First-principles data

- PCl$_3$ on the Si(100)-(2×1):Cl surface, one Cl on every dimer atom, adsorbed as the whole molecule, 0.85 per square nanometre: r2SCAN+rVV10 net Bader charge of the adsorbate 0.00 e, shift in the local vacuum level above the surface upon adsorption 0.23 eV
- reaction Ru(Me-amd)2(CO)2(g) + 5 CH3CH2OH(g) → Ru(s) + 5 CH3CHO(g) + 2 CH2CO(g) + 2 N2(g) + 6 CH4(g), Me-amd: N,N'-dimethylacetamidinate: optB88-vdW//rev-vdW-DF2 (remark: this method missed its lab check, putting depositions too far uphill) electronic energy change of the reaction, ΔE 2.17 eV, free energy change of the reaction at 200 °C, 1 bar of each gas -5.20 eV, free energy change of the reaction at 300 °C, 1 bar of each gas -6.50 eV, free energy change of the reaction at 400 °C, 1 bar of each gas -7.79 eV
- SiO$_2$ film on Si(110), at interface 1: HSE06 hybrid DFT (remark: one small model of the interface; this method missed its lab check) valence band offset, E$_{VBM}$(Si) − E$_{VBM}$(a-SiO$_2$) 3.53 eV, electron barrier height from the Si CBM to the amorphous SiO$_2$ CBM 2.81 eV
- clean (110)-oriented RuAl surface, C atom (bonded to 3 H and C) of intact adsorbed EtCOOH, at a coverage of 1.00/nm²: RPBE ΔSCF on r2SCAN+rVV10 geometries (remark: its lab check passed, but had no case like this) binding energy E$_b$ of the carbon 1s level with respect to the Fermi energy after calibration to one experimental line 284.66 eV
- cubic diamond (C), substitutional magnesium dopant, charge 0, spin 1, about C3v symmetry, nucleus: Mg with 12 C at 1.83 to 2.56 Å, part of the defect, 1.86 Å from the atom with the most spin: DD-PBE0 on HSE06 geometries (remark: the isotropic part lacks core polarization) A$_{iso}$(²⁵Mg) 10.5 MHz, ²⁵Mg axial hyperfine parameter b (A∥ = a + 2b) 3.71 MHz
- amorphous InGaZnO4, O atom (bonded to 1 In, 1 Ga and 1 Zn; 3.01 Å from the defect) at an O vacancy holding two H (charge 0; as two H on metals; the missing O was bonded to 1 In, 1 Ga and 1 Zn; nearest metals Ga at 1.9 Å, Zn at 2.3 Å, In at 2.5 Å, Ga at 2.8 Å and Ga at 3.1 Å): LAK on r2SCAN geometries (remark: such values missed their lab check; a learned potential made the glass; includes a lasting rearrangement of the glass) NQCC C_Q for ¹⁷O -3.27 MHz
- a-Al$_2$O$_3$ with an OH site density of 7.2 sites/nm², trimethylaluminium adsorbed on a full inhibitor layer of bis(dimethylamino)dimethylsilane (bound by SiMe2(NMe2)2 + H* → SiC4H12N* + C2H7N; 1.8 per nm²), less one molecule per cell,, 1.11 nm² supercell: r2SCAN+rVV10 (remark: not checked against measurements; includes a rearrangement of the surface; one patch of a glass that a learned potential made; the slab has a lower form) molecular E$_{ads}$, negative for exothermic adsorption -1.81 eV
- hydrogen interstitial near the interface of nitrided SiO$_2$ on polar 4H-SiC surfaces, 1.2 Å into the amorphous SiO2 from interface 2, the C face, (000-1), of 4H-SiC against nitrided SiO2, bonded to 1 N at charge +1, bonded to 1 O at charge -1: TASK (remark: one site in one model; shallow levels aren't counted; the H stays a proton, with its electrons on the stack's own atoms; its depth differs with its charge) stable charge state at the VBM of 4H-SiC 1 e, most stable charge state when E$_F$ lies at the CBM of 4H-SiC -1 e
- the reaction NH3* + I* → NH2* + HI* on IrAl(110): non-spin-polarized r2SCAN+rVV10//rev-vdW-DF2 in VASP (remark: the same calculation in rev-vdW-DF2 missed its lab check; these minima needn't be the lowest) intrinsic forward barrier from the minimum immediately before the transition state 1.733 eV, transition-state energy relative to the local minimum just after it on the reaction path 0.104 eV
- amorphous In-Zn oxide (In:Zn = 1:1), O atom (bonded to 1 In and 3 Zn at 1.90 to 2.18 Å), defect-free, quenched sample 2: r2SCAN with semicore states (remark: such values missed their lab check; a learned potential made the glass) NQCC C_Q for ¹⁷O 1.34 MHz
- near-interfacial V_O defect containing 2 added H atoms, a-HfO$_2$ on a-InGa$_3$Zn$_2$O$_8$, within non-crystalline HfO$_2$, 1.0 Å from interface no. 1: r2SCAN meta-GGA (remark: one site in one model; includes a wider rearrangement of the stack; a lower structure may be missing; the passivant doesn't stay bonded at the defect; not checked against measurements) energy required to remove 2 H as free atoms, with E$_F$ at the VBM of amorphous InGa$_3$Zn$_2$O$_8$ 8.87 eV, passivation energy gain relative to 2 free H atoms (positive = bound), for a midgap Fermi level in a-InGa$_3$Zn$_2$O$_8$ 7.16 eV, binding energy of 2 H relative to free atoms (positive = bound), with the Fermi level at the conduction band minimum of amorphous InGa$_3$Zn$_2$O$_8$ 5.45 eV
- aqueous [Ta(O2)2(OH)(H2O)3], distorted dodecahedral, singlet, ligand bound by 4 O; ligand, in any protonation state: peroxide: B3LYP-D4/C-PCM with no outer waters highest ν$_{harm}$ 3822 1/cm
- gas-phase reaction ZnCl(NHtBu) → ZnCl + NHtBu: a collision-limit estimate on ωB97M(2)//PBE0-D3(BJ) (remark: not checked against measurements) upper-limit estimate of log10(k$_∞$ / s⁻¹) at T = 200 °C -17.6, upper-limit estimate of log10(k$_∞$ / s⁻¹) at T = 300 °C -11.3, upper-limit estimate of log10(k$_∞$ / s⁻¹) at T = 400 °C -6.9
- Mo (Im$\bar{3}$m), freestanding 3-nm-thick (100)-oriented thin film, 19 ML thick: RPBE on rescaled r2SCAN geometries (remark: not checked against measurements) E − E$_{bulk}$ per atom at 0 K 0.200 eV/atom, excess energy per unit nominal surface area at 0 K 3.02 J/m^2
- gaseous Co(MeCp)H⁻, triplet, anion of: hydrido(methylcyclopentadienyl)cobalt: ωB97X-D3(BJ) minimum center–ligand bond length r(Co–C) 2.241 Å, longest centre–ligand distance r$_{max}$(Co–C) 2.262 Å, central atom–ligand distance d(Co–H) 1.638 Å, H-Co-MeCp angle 179 degrees
- a-HfO$_2$/a-SiO$_2$ stack, O atom (bonded to 2 Si at 1.64 to 1.81 Å and 1 Hf at 2.21 Å; 2.2 Å from the defect's centre; 1.8 Å into the amorphous SiO2 from the interface) at interstitial H (charge -1; 0.9 Å into the amorphous SiO2 from the interface) in a stack: PBEsol ΔSCF on HSE06 geometries (remark: atoms' shifts narrowly missed their lab check; one small model of the interface) O 1s core-level shift relative to the same atom in the defect-free structure 1.28 eV, O 1s ΔBE, initial-state part (with defect minus without, same atom) 1.13 eV, screening part of the defect-induced O 1s core-level shift (same atom, with vs. without the defect) 0.15 eV
- clean TiN (100) facet, reaction Mo(NtBu)2(NMe2)2 → Mo(NtBu)2(NMe2)* + NMe2* (Mo(NtBu)2(NMe2)2 = bis(tert-butylimido)bis(dimethylamido)molybdenum) at a full inhibitor layer of trimethoxy(propyl)silane (bound by Si(nPr)(OMe)3 → SiC5H13O2* + CH3O*; 1.7 per nm²), less one molecule per cell,, 1.78 nm² supercell: optB88-vdW//r2SCAN+rVV10 (remark: not checked against measurements; from a constrained structure, not a true saddle) ΔE$_{TS}$ (vs. separated reactants) 0.59 eV, activation energy from the adsorbed state 1.50 eV, E$_{TS}$(inhibited) − E$_{TS}$(uninhibited), each at its best site 3.21 eV
- Ge (Fd$\bar{3}$m), substitutional Si on the Ge site at the 90° Shockley partial dislocation, Burgers vector 1/6⟨112⟩, line along ⟨110⟩, glide plane (111), core structure: glide set, with the double-period reconstruction, one defect per 16.1 Å of line: HSE06 on r2SCAN geometries (remark: not checked against measurements; an electronic state is unsure) equilibrium charge state q at the dislocation core for E$_F$ = E$_{VBM}$ + E$_g$/2 0.00 e, stable q (bulk site, E$_F$ − E$_V$ = E$_g$/2) 0.00 e
- a free-standing (001) film of 6 cation layers cut from β (C2/m) Ga2O3, indexed on a 12.2 × 3.0 × 5.8 Å cell, 2×1 cell, with 1 × (3 O replaced by 2 N) on each face per 37 Å² cell: r2SCAN+rVV10 (remark: not checked against measurements) separation of cation layers 1 and 2 (layer 1 outermost, mean of the two faces) 2.651 Å, separation of cation layers 2 and 3 (layer 1 outermost, mean of the two faces) 2.957 Å, separation of cation layers 3 and 4 (layer 1 outermost, mean of the two faces) 2.732 Å
- a-SiO$_2$ with an OH site density of 4.1 sites/nm², reaction [CHO2]* + Ru(EtCp)2 → EtCp* + [CHO2]Ru(EtCp) (Ru(EtCp)2 = bis(ethylcyclopentadienyl)ruthenium) at a full inhibitor layer of HCOOH (bound by HCOOH + OH* → CHO2* + H2O; 4.1 per nm²), 1.45 nm² supercell: rev-vdW-DF2//r2SCAN+rVV10 (remark: not checked against measurements; from a constrained structure, not a true saddle; one patch of a glass that a learned potential made; the slab has a lower form) ΔE$_{TS}$ (vs. separated reactants) 2.54 eV, activation energy from the adsorbed state 3.26 eV
- 2H-MoS2 (P63/mmc), interstitial Fe: r2SCAN+rVV10 with HSE06 band edges (remark: a lower state may be missing; such peaks were too low in GaN) luminescence band maximum for radiative capture of a hole by the defect with charge 0 0.68 eV
- MoC (P-6m2), Ru migration by the vacancy mechanism, on Mo's site, paired with a vacancy of Mo: PBEsol on r2SCAN geometries (remark: not checked against measurements) impurity–vacancy binding energy (positive if attractive) 0.28 eV
- the reaction CCHCC* → CHC* + C2* on Ir(211): rev-vdW-DF2 (remark: this method missed its lab check) forward barrier E$_a$,fwd, referenced to the adsorbed reactant 1.07 eV
- a-HfO$_2$ with an OH site density of 6.7 sites/nm², inhibitor layer of iodoethane (bound by EtI → C2H5* + I*), 1.19 nm² slab cell, inhibitor loading 0.8 molecules/nm²: r2SCAN+rVV10 (remark: one patch of a glass that a learned potential made) slab HOMO energy vs. vacuum -5.60 eV, lowest unoccupied level of the slab relative to vacuum -1.94 eV
- Cl adatom on CsCl-type RuSi(110), one per surface cell, surface unit cell of area 96 Å²: r2SCAN meta-GGA mean Ru–Cl bond distance across the interface between added atoms and substrate 2.59 Å
- Cu (Fm$\bar{3}$m), (111) cleavage through a layer of substitutional Mo on Cu sites, 4.52 Mo atoms/nm² (1 per 4 primitive surface cells), charge-neutral supercell, cleaved between atomic layers 2.06 Å apart: RPBE on rescaled r2SCAN geometries (remark: not checked against measurements) ideal work of separation to form two relaxed surfaces 2.43 J/m^2
- the aqueous conversion of [CoCl3(OH)(H2O)2]⁻ (octahedral, singlet) to [CoCl3(OH)]⁻ (tetrahedral, quintet), balanced by liquid water: ωB97M-V/SMD//B3LYP-D4 with 12 explicit outer waters and a learned potential's vibrations (remark: not checked against measurements; unsure by about 10 kJ/mol) standard ΔG at 25 °C 13.0 kJ/mol
- gaseous PtOBr, name: bromooxoplatinum: ωB97X-D3(BJ) (remark: a ground state's spin is unsure) zero-point vibrational energy (ZPVE) 0.079 eV
- 4H-SiC (P6$_3$mc), silicon self-interstitial, 4H polytype, charge -2, C1 symmetry, local vibrational mode: the 3rd highest of 4 found about its light atoms, in a phonon gap: r2SCAN meta-GGA (remark: its lab check passed, but had no case like this; further local modes may be missing) vibrational frequency in the harmonic approximation 713 1/cm, ω$_{harm}$ (defect ²⁸Si → ³⁰Si) 711 1/cm, ω$_{harm}$ (one ¹²C → ¹³C, 1.82 Å from defect Si) 704 1/cm
- near-interface V_O in a HfO$_2$/SiO$_2$/Si(001) heterostructure, 0.5 Å into the amorphous SiO2 from interface 2, the first interface of SiO2 with HfO2, at a site bonded to 2 Hf + 1 Si, Fermi level at the VBM of Si, against O2 molecules: HISS (remark: one site in one model; not checked against measurements) defect formation energy E$_f$ for q = 0 6.08 eV
- initially bare Al(110), after adsorbing 6.7 N per nm², 0.90 nm² cell: r2SCAN+rVV10 (remark: a rebuilt layer, which a real surface needn't reach) mean QTAIM charge of added nitrogen bonded to 4 neighbouring Al, with at least one such neighbour more than 0.6 Å above it -2.53 e, d$_{avg}$(N–Al) for introduced N bound to 4 Al (the highest of them more than 0.6 Å above that N) 1.884 Å
- bilayer of α-In2Se3-type Ga2S3 (fourfold side down) on α-In2Se3-type Ga2S3 (fourfold side up) midway between AcBbA BcCaB and AcBbA CaAbC stacking, stacking written from the bottom layer up, anion sites capitalized: HSE06-D3(BJ) on r2SCAN+rVV10 geometries (remark: not checked against measurements; sensitive to the layer spacing, which this method didn't relax) stacking energy relative to AcBbA BcCaB 20.15 meV per unit cell